Computed values

compound; symmetry; functional; result
BeZn2TeSe2; Cm, no. 8; r2SCAN; mean electron effective mass 0.16 m_e
Ba2MgAs2; Cmc21, no. 36; SCAN+rVV10; calculated smallest direct gap 1.244 eV